Calculated properties

r²SCAN-D4/SMD//B3LYP-D4 predicts that the aqueous cleavage of the Ge-O bond of Ge(OH)F2-OSiH3 (a cluster model of SiGe's oxide) by OH⁻ (3 further explicit waters, etchant at 1 mol/L, associative path) (remark: this method missed its lab check) has a Gibbs free energy of the reactant complex relative to the separated reactants at 25 °C of -31.6 kJ mol⁻¹, an activation free energy from the separated reactants to the first transition state (Ge–O bond formation) at 25 °C of -19.4 kJ mol⁻¹, a G_rel of the 1st intermediate (adduct, T = 25 °C, referenced to separated reactants) of -32.9 kJ mol⁻¹, a Gibbs free energy of TS2 (2 H transfers) relative to the separated reactants at 25 °C of -31.3 kJ mol⁻¹, a G_rel of intermediate 2 (adduct, 25 °C, reference: reactants at infinite separation) of -97.7 kJ mol⁻¹ and a TS3 free energy referenced to the free reactants (Ge-O bond making, 25 °C) of -72.1 kJ mol⁻¹.
PBEsol on r²SCAN+rVV10 geometries predicts that a free-standing (001) film of 6 cation layers cut from tetragonal (P42/nmc) ZrO2 (indexed on a 3.6 × 3.6 × 5.2 Å cell, with 2 HF taken up on each face per 26 Å² cell) (remark: not checked against measurements; the bare film is only metastable; it may have no barrier to the lower form; only metastable) has an energy of adsorption on the initially bare film, per HF (negative when energetically favoured) of -1.523 eV.
r²SCAN with half a core hole predicts that an O atom (neighbours Zn at 1.98 Å (which has 5 O), In at 2.14 Å (6 O), In at 2.22 Å (4 O), In at 2.35 Å (6 O); 3.53 Å from the defect) at an O vacancy (charge 0; the missing O was bonded to 1 In, 1 Ga and 1 Zn; nearest metals In at 1.8 Å, Ga at 2.0 Å, Zn at 2.2 Å, In at 3.3 Å and In at 3.5 Å) in amorphous oxide with a metal composition of In:Ga:Zn = 2:3:1 (broadening of 1 eV, energy axis shifted so the ZnO peak matches experiment) (remark: not checked against measurements; a learned potential made the glass; includes a lasting rearrangement of the glass) has an O K-edge σ_abs at peak 1 of 3 of 1.19 Mb, an O K-edge absorption cross section at the 2nd of 3 peaks of 0.83 Mb and an absolute height of the 3rd of 3 oxygen K-edge absorption peaks of 0.45 Mb.
r²SCAN predicts that a substitutional fluorine impurity (F_O) in an amorphous oxide of In and Ga in the atomic ratio 1:2 (O site with Ga–O = 1.83 Å and In–O = 2.06, 2.15 Å before defect formation, EF = E_CBM, chemical potentials from ½F2 and ½O2) (remark: a learned potential made the glass; not checked against measurements; one site in one model; it settled at another place or with other bonds; includes a lasting rearrangement of the glass) has a defect formation energy E^f[X^q] for q = +1 of -0.94 eV.
RPBE//r²SCAN+rVV10 gives the etch step SOCl2(g) → 2 Cl (each on 1 Si) + SO (on 1 C and 1 Si) (SOCl2 breaking its S-Cl bond) on unpassivated 4H-SiC(11-20) (cell area 1.07 nm²) (remark: not checked against measurements) a product energy with respect to the separated reactants of -2.39 eV.
r²SCAN gives an In atom (bonded to 6 O; 3.90 Å from the defect) at interstitial H (charge +1; as a hydroxyl; nearest metals In at 2.7 Å, In at 2.7 Å, In at 2.8 Å, Ga at 3.1 Å and In at 3.5 Å) in amorphous In-Ga mixed oxide with a molar In-to-Ga ratio of 3:1 (remark: such values missed their lab check, which had only other elements; a learned potential made the glass) a C_Q(¹¹⁵In) of -211 MHz and an asymmetry parameter η of the electric field gradient tensor of 0.50.
PBE0-D3(BJ)//ωB97X-D3(BJ) predicts that the reactant complex (RC) for the ligand-exchange reaction TaF5 + Ga(CH3)3 → Ta(CH3)F4 + Ga(CH3)2F in the gas phase (2S+1 = 1) (remark: not checked against measurements) has a 298 K enthalpy referenced to the isolated reactants of -26.3 kJ mol⁻¹.
r²SCAN predicts that As on Ga's site with added H near the interface of Al2O3 on As-terminated In0.5Ga0.5As(001) (2.3 Å deep in In0.5Ga0.5As, interface 1, top As-terminated In0.5Ga0.5As(001)/Al2O3 interface) (remark: one site in one model; not checked against measurements) has a H passivation (binding) energy vs. interstitial H at 9.1 Å depth in In0.5Ga0.5As, EF − E_VBM = 0 in In0.5Ga0.5As, positive if bound of 1.00 eV, an energy gained by moving H from an interstitial site 9.1 Å into In0.5Ga0.5As to the bound site, EF at the gap centre of In0.5Ga0.5As of 1.01 eV and a binding energy (positive if bound) relative to interstitial H 9.1 Å into the In0.5Ga0.5As, Fermi level at the CBM of In0.5Ga0.5As of 1.01 eV.
r²SCAN+rVV10 gives the reaction O-H* + ZnEt2 → O-ZnEt* + C2H6 (first ligand exchange) on Ge(100)-(2×1) with each dimer carrying OH on one atom and H on the other, OH always on the same side of the row (surface supercell of 1.28 nm²) (remark: this method missed its lab check on barriers) a transition-state energy relative to the adsorbed state of 0.71 eV, a saddle-point energy relative to the separated reactants of -0.12 eV, a reverse barrier from the adsorbed products of 1.54 eV and an overall energy barrier including desorption (largest rise from any state to a later one) of 0.71 eV.
RPBE on r²SCAN geometries predicts that Au in solid solution in molybdenum monophosphide [P-6m2] (chemical potentials bounded by the elemental phases or spontaneous vacancy formation, competing compounds not considered) (remark: not checked against measurements) has an equilibrium interstitial diffusion activation energy Q in the Mo-rich limit, measured from its lowest-energy site of 6.04 eV and an equilibrium interstitial diffusion activation energy Q in the P-rich limit, measured from its lowest-energy site of 5.92 eV.
PBEsol gives tetragonal ZrO2 in P42/nmc with Sr at 3.12% of the cation sites, compensating O vacancies at 1.56% and non-compensating O vacancies at 1.56% of the O sites (stress-free, Zr31SrO62 SQS supercell, one configuration) (remark: the same calculation in r2SCAN+rVV10 missed its lab check) a mean static relative permittivity at constant strain of 57.2, a minimum principal value of the static relative permittivity tensor at fixed strain of 22.8, a median principal value of the static relative permittivity tensor, constant strain of 68.4 and a maximum principal value of the clamped static dielectric tensor (constant strain) of 80.3.
HSE06-D3//r²SCAN+rVV10 gives MeOH adsorbed on GaAs(100)-(2×2), ending in As dimers with one H each (adsorbed without dissociation, 0.78/nm²) (remark: not checked against measurements) an energy of adsorption, negative when adsorption is favorable of -0.42 eV.
HSE06-D3(BJ)//r²SCAN+rVV10 predicts that the reaction GeH4(g) → GeH3* + H* (dissociative adsorption; GeH3 goes to the Ga atom and H to the P atom) at two bonded surface atoms (bare Ga and bare P) on clean GaP(110) (1.25 nm² cell) (remark: r2SCAN+rVV10 missed its lab check on barriers) has a transition-state energy above the adsorbed reactants of 1.25 eV, a relative energy of the TS (separated reactants = 0) of 0.75 eV, a backward energy barrier of 1.07 eV and an overall energy barrier (largest rise from any state to a subsequent one) of 1.25 eV.
HSE06 on r²SCAN geometries gives an O atom (bonded to 2 Ga and 1 Zn at 1.80 to 1.99 Å) in amorphous Ga-Zn mixed oxide with a molar Ga-to-Zn ratio of 5:1 (pristine, quenched model 3) (remark: such values missed their lab check; a learned potential made the glass) a NQCC C_Q for ¹⁷O of 5.19 MHz.
HSE06 predicts that V(Y)-V(O) in C-type yttrium sesquioxide (charge 0, spin 1/2, on the Y site with 6 O at a mean 2.28 Å, about C1 symmetry, nucleus: Y with 6 O at 2.21 to 2.36 Å, 2.34 Å from the atom with the most spin) (remark: this charge is never the stable one; the isotropic part lacks core polarization) has a smallest-magnitude principal value of the ⁸⁹Y hyperfine tensor of 5.99 MHz, a ⁸⁹Y principal hyperfine coupling constant (intermediate in magnitude) of 6.20 MHz and a ⁸⁹Y HFC principal value (largest in magnitude) of 6.60 MHz.
HSE06 on r²SCAN geometries predicts that a Ga atom (bonded to 5 O; 2.62 Å from the defect) at interstitial H (charge -1; as a hydroxyl; nearest metals In at 2.4 Å, Ga at 2.6 Å, In at 2.8 Å, Ga at 3.1 Å and Ga at 3.3 Å) in amorphous In-Ga mixed oxide with a molar In-to-Ga ratio of 1:1 (remark: such values missed their lab check; a learned potential made the glass; metals trap two of the electrons, and in HSE06 such forms are almost never as stable as charge +1) has a NQCC C_Q for Ga-71 of 28.9 MHz.